{"formula": "Mg2Cd2Se3Te", "sg": "#8", "xc": "PBE", "E_form [eV atom⁻¹]": -0.85}
{"formula": "tungsten monophosphide", "sg": "#216", "xc": "PET-OMat-S (machine-learned potential)", "E_form [eV atom⁻¹]": 0.57}
{"formula": "MgZnGeSe4", "sg": "C2/m", "xc": "PBE", "E_form [eV atom⁻¹]": -0.46}
{"formula": "aluminum trichloride", "sg": "#63", "xc": "PBEsol", "remark": "doubtful: it includes the strain energy of another functional's geometry", "E_form [eV atom⁻¹]": -1.46, "observed": "AlCl3 (C2/m): formation enthalpy -704 kJ/mol (298 K)"}
{"formula": "K2CuFeBr6", "sg": "#123", "xc": "PBEsol", "remark": "doubtful: it includes the strain energy of another functional's geometry", "E_form [eV atom⁻¹]": -1.01}
{"formula": "Hg2Zn2S3Se", "sg": "#156", "xc": "PBEsol", "E_form [eV atom⁻¹]": -0.43}
{"formula": "SrZr3O6", "sg": "P4/mmm", "xc": "r2SCAN+rVV10", "E_form [eV atom⁻¹]": -3.00}
{"formula": "GaAlN2", "sg": "#160", "xc": "RPBE", "E_form [eV atom⁻¹]": -0.93}
{"formula": "GST-124", "case": "2D sheet", "xc": "PET-MAD-S 1.6 (machine-learned potential)", "E_form [eV atom⁻¹]": -0.09}
{"formula": "Ni8PI", "sg": "P-4", "xc": "r2SCAN", "remark": "doubtful: it includes the strain energy of another functional's geometry", "E_form [eV atom⁻¹]": 0.15}
{"formula": "CaInCo2Al8", "sg": "Cmmm", "xc": "MACE-MPA-0 (machine-learned potential)", "E_form [eV atom⁻¹]": -0.29}
{"formula": "Ti3CuAl2", "sg": "P2/m", "xc": "PET-OMat-S (machine-learned potential)", "E_form [eV atom⁻¹]": -0.29}
{"formula": "copper diarsenate", "sg": "#5", "xc": "SevenNet-l3i5 (machine-learned potential)", "remark": "not the ground state", "E_form [eV atom⁻¹]": -0.90}
{"formula": "AlScHf2O7", "sg": "#5", "xc": "PBEsol", "E_form [eV atom⁻¹]": -3.39}
{"formula": "PdNiGeSi", "sg": "#26", "xc": "MACE-MPA-0 (machine-learned potential)", "E_form [eV atom⁻¹]": -0.43}
{"formula": "Sc3Al2InN6", "sg": "#12", "xc": "r2SCAN", "remark": "doubtful: it includes the strain energy of another functional's geometry", "E_form [eV atom⁻¹]": -1.41}
{"formula": "SnC", "sg": "P63mc", "case": "started as P63mc", "xc": "PBE", "E_form [eV atom⁻¹]": 0.75}
{"formula": "KYSn2O6", "sg": "#123", "xc": "PBE", "E_form [eV atom⁻¹]": -2.06}
{"formula": "W2MoN3", "sg": "#187", "xc": "r2SCAN", "E_form [eV atom⁻¹]": -0.26}
{"formula": "WVSe4", "sg": "Cmmm", "xc": "revTPSS", "remark": "doubtful: it includes the strain energy of another functional's geometry", "E_form [eV atom⁻¹]": -0.30}
{"formula": "Sc4Se3Te3", "sg": "#10", "xc": "PBE+D3(BJ)", "E_form [eV atom⁻¹]": -1.42}
{"formula": "Mg7V", "sg": "#225", "xc": "r2SCAN+rVV10", "remark": "not the ground state; doubtful: it includes the strain energy of another functional's geometry", "E_form [eV atom⁻¹]": 0.14}
{"formula": "Na2KScF6", "sg": "#225", "xc": "PBE", "E_form [eV atom⁻¹]": -3.09}
{"formula": "Sn4S5Te3", "sg": "#8", "xc": "AM05", "remark": "doubtful: it includes the strain energy of another functional's geometry", "E_form [eV atom⁻¹]": -0.21}